## Zr₅Te₆ (Pm)
r2SCAN with spin-orbit coupling results
mean spin-splitting energy ⟨ΔE⟩ at EF (r²SCAN): 22 meV

## beta-Ta2H (C222)
r2SCAN with spin-orbit coupling results
mean spin-splitting energy ⟨ΔE⟩ at EF (r²SCAN): 48 meV